Simulation summary

Calculations on Ta2IrO6 [P-3m1] (on the lattice of Ru2IrO6) with PBEsol+U yield a DOS near E_F (about ±0.2 eV) of 0.615 states/eV per atom.

Calculations on AuIn2 [Fm-3m] (applied [001]–[110] shear of +3.6%) with HISS (remark: doubtful: the k-mesh, or the interpolation on it, may be too coarse) yield a DOS near E_F (about ±0.2 eV) of 0.288 states/eV per atom and an average v_F of 13.83 10⁵ m/s.

Calculations on P2Ti2W [P4/mbm] (cell parameters taken from Ti2WB2) with HSE12s yield a DOS near E_F (about ±0.2 eV) of 0.373 states/eV per atom.

With HSE12s, we obtain for MgS2Sc [R-3m] a DOS near E_F (about ±0.2 eV) of 0.342 states/eV per atom, an average v_F of 5.630 10⁵ m/s, a Voigt–Reuss–Hill shear modulus of 59.98 GPa, a Hill Young's modulus E_H of 148.2 GPa, an elastic constant C11 of 172.5 GPa and an elastic constant C12 of 51.56 GPa.